First-principles data

compound & symmetry & method & result \\
\hline
WAs2 & C2/m & GGA-PBEsol & density of states within about 0.2 eV of the Fermi level 0.412 states/eV per atom \\
Sn7Si3 & No. 44 & r2SCAN+SOC & density of states within about 0.2 eV of the Fermi level 0.481 states/eV per atom \\
ScTaCdAs & Pmmn & GGA-PBEsol & density of states within about 0.2 eV of the Fermi level 0.634 states/eV per atom \\
rock-salt NbC & Fm-3m & GGA-PBEsol & density of states within about 0.2 eV of the Fermi level 0.369 states/eV per atom; mean Fermi velocity 8.072 10⁵ m/s \\